Al4P3As (space group R3m), (11-20) surface, 3.9 Å film
functional: GGA-PBE
IP: 5.93 eV

rhombohedral lithium gallium selenide (space group R3m), (11-20) surface plane, 10.1 Å thick film
functional: LDA
IP: 5.79 eV

GeSnSSe (space group R3m), (11-20) surface, 8.0 Å film
functional: r²SCAN
IP: 4.94 eV

rhombohedral bismuth telluride (space group R-3m), sheet, 2-layer
functional: PBE+D3
IP: 5.06 eV
experiment: Bi2Te3 (R-3m): ionisation energy 5.3 eV (photoemission threshold)

monoclinic SnGeSe2 (space group P21/m), sheet, 2-layer
functional: HSE06@PBE
IP: 4.95 eV

trigonal GaAlN2 (space group P3m1), (11-20) surface plane, 9.4 Å thick film
functional: SCAN
IP: 6.10 eV

GaAlAs2 (space group P3m1), (11-20) surface, 4.0 Å film
functional: GGA-PBE
IP: 5.66 eV

hexagonal SrCuSb (space group P63/mmc), (11-20) surface plane, 6.7 Å thick film
functional: r²SCAN
IP: 3.92 eV

tetragonal tin disulfide (space group I-42d), (110) surface plane, 7.6 Å thick film
functional: HSEsol
IP: 6.92 eV
experiment: SnS2 (P-3m1): ionisation energy 6.44 eV (single crystal, 300 K, slight surface contamination, possible band bending, XPS)

barium telluride, (110) film, about 10 Å thick, with calcium in place of the outermost barium
functional: HSE06@PBE
IP: 5.10 eV

rhombohedral scandium oxide (space group R3m), (11-20) surface plane, 8.5 Å thick film
functional: PW91
IP: 5.10 eV

BiSb3Se6, neutral Se vacancy (site 1 of 6) in a sheet, supercell of 20 atoms
functional: LDA
IP: 5.04 eV